Task: estimate the r2SCAN result for a neutral Se vacancy (site 3 of 3) in Cd2SeTe (P3m1) (36-atom cell).
Answer: calculated width of the largest electronic gap close to EF 0.673 eV and calculated gap between the highest occupied and lowest unoccupied levels 0.673 eV

Task: estimate the HSE06@PBE result for a neutral O vacancy (next to 1 Ga and 2 Ge) in alpha-Ga4GeO8 (C2/m) (26-atom cell).
Answer: calculated width of the largest electronic gap close to EF 3.411 eV and calculated gap between the highest occupied and lowest unoccupied levels 3.411 eV

Task: estimate the PBE result for a nanosheet of ordered Sb2S0.5SeTe1.5.
Answer: calculated width of the largest electronic gap close to EF 0.618 eV and calculated gap between the highest occupied and lowest unoccupied levels 0.618 eV

Task: estimate the HSEsol result for BaInBO3F2 (P-62c).
Answer: calculated width of the largest electronic gap close to EF 5.440 eV and calculated gap between the highest occupied and lowest unoccupied levels 5.440 eV

Q: What does PBEsol0 give for the neutral point defect V_S (site 1 of 3) in ZnCd6S7 (R3, #146) (28-atom supercell)?
A: The calculated width of the largest electronic gap close to EF is 3.587 eV and the calculated gap between the highest occupied and lowest unoccupied levels is 3.587 eV.

Task: estimate the r2SCAN result for Ga2InP3 (P3m1, #156).
Answer: calculated width of the largest electronic gap close to EF 1.410 eV and calculated gap between the highest occupied and lowest unoccupied levels 1.410 eV

Q: What does HSE06@PBE give for AlNaI4 (Pnma, #62)?
A: The calculated width of the largest electronic gap close to EF is 4.480 eV and the calculated gap between the highest occupied and lowest unoccupied levels is 4.480 eV.

Q: What does HSEsol give for InGa3S4 (P3m1)?
A: The calculated width of the largest electronic gap close to EF is 2.049 eV and the calculated gap between the highest occupied and lowest unoccupied levels is 2.049 eV.

Q: What does HSE06@PBE give for N substituting for O (site 3 of 3) in GeSi3O8 (Cmmm) (6.25% N) (remark: doubtful)?
A: The calculated width of the largest electronic gap close to EF is 2.951 eV.

Task: estimate the HSE06 result for the point defect Bi_Mo in ordered W0.5Mo0.5S0.5Se1.5 (P3m1, #156) (substituted fraction x = 1/4) (remark: doubtful).
Answer: calculated width of the largest electronic gap close to EF 0.285 eV and net spin magnetic moment per cell 1 Bohr magnetons

Task: estimate the r2SCAN result for the neutral point defect O_i in AlInMgO4 (Imma, #74) (28-atom supercell).
Answer: calculated width of the largest electronic gap close to EF 3.328 eV and calculated gap between the highest occupied and lowest unoccupied levels 3.328 eV

Task: estimate the HSE06@PBE result for the neutral point defect V_Mg in MgSiO3 (R32, #155) (40-atom supercell).
Answer: calculated width of the largest electronic gap close to EF 5.189 eV, calculated gap between the highest occupied and lowest unoccupied levels 0.234 eV, net spin magnetic moment per cell 2 Bohr magnetons and largest on-site spin moment 0.221 Bohr magnetons
Experiment gives undoped MgSiO3 (enstatite, Pbca) a band gap of 8.8 eV (300 K, normal-incidence specular reflectance).

Q: What does HSE06@PBE give for MgZnSiO4 (Imma)?
A: The calculated width of the largest electronic gap close to EF is 4.890 eV and the calculated gap between the highest occupied and lowest unoccupied levels is 4.890 eV.

Task: estimate the PBE result for the neutral point defect V_Ag (site 2 of 2) in AgNaCl2 (P2/m, #10) (24-atom supercell).
Answer: calculated width of the largest electronic gap close to EF 2.459 eV and calculated gap between the highest occupied and lowest unoccupied levels 0.000 eV

Q: What does revPBE give for the neutral point defect V_Ti in tetragonal TiBaO3 (30-atom supercell)?
A: The calculated width of the largest electronic gap close to EF is 2.404 eV and the calculated gap between the highest occupied and lowest unoccupied levels is 0.000 eV.
In the lab, undoped TiBaO3 (tetragonal, P4mm) shows a band gap of 3.3 eV.

Q: What does revTPSS give for the neutral point defect H_i in NiMgO2 (R-3m, #166) (28-atom supercell)?
A: The calculated width of the largest electronic gap close to EF is 0.638 eV and the calculated gap between the highest occupied and lowest unoccupied levels is 0.638 eV.